Calculated properties

crystal, symmetry, system, functional, volume [Å³/atom]
HgZnSe2, P3m1, P3m1 order with 25% unlike pairs, PBEsol, 25.6
LiLuCr3O8, P3m1, -, PBE+U, 11.0